Formula & Space group & Case & Method & Remark & Result \\
\hline
Br₃CsCuFr₃ & Amm2 & - & PET-MAD-S 1.6 (machine-learned potential) & - & formation energy -1.35 eV per atom \\
Ga₂SSeTe & Cc & Br_Se, 1/6 substitution & HSE06 hybrid DFT & - & calculated widest gap near the Fermi level 1.692 eV; calculated gap between filled and empty levels 0.000 eV \\
NbW & Fd-3m & (111) surface plane, 18.5 Å thick & HISS & doubtful: it includes the strain energy of another functional's geometry & surface energy 3.42 J/m² \\
CaMgP & I4/mmm & Vac_Ca⁰, 30 atoms per supercell, pure elements as reference & vdW-DF3-opt1 & doubtful: it includes the strain energy of another functional's geometry & formation energy 2.79 eV \\
Pt2PdGe4 & R-3m & (11-20) surface, 9.9 Å film & HSE06 hybrid DFT & doubtful: it includes the strain energy of another functional's geometry & surface energy 0.98 J/m² \\
La4AuBr5 & C2/m & (010) surface, 4.1 Å film & r2SCAN meta-GGA & - & surface energy 0.53 J/m² \\
ordered PtSe₁.₆Te₀.₄ & P-3m1 & S_Se (site 3 of 4), 1/24 substitution & HSE06+D3(BJ) & - & density of states within about 0.4 eV of the Fermi level 0.226 states/eV per atom \\
Ca₃GaMg₂ & Cmmm & - & PET-OMat-S (machine-learned potential) & without LO-TO splitting & highest zone-center phonon frequency 223 cm⁻¹ \\
Cu₃MoTe₄ & P-43m & Se_Te, 1/16 substitution & DFT (PBEsol) & - & density of states within about 0.4 eV of the Fermi level 0.660 states/eV per atom \\
CaSc₄Zn₅ & P4/mmm & (101) surface plane, 9.9 Å thick & HSE06 hybrid DFT & - & density of states within about 0.2 eV of the Fermi level 0.607 states/eV per atom \\
SrAg2Te2 & P-3m1 & (11-20) surface, 9.3 Å film & r2SCAN+rVV10 & - & surface energy 0.51 J/m² \\
MgLa4Zn & P4/mmm & Sn substituting for Mg, 1 in 4 & HISS & - & density of states within about 0.4 eV of the Fermi level 1.033 states/eV per atom \\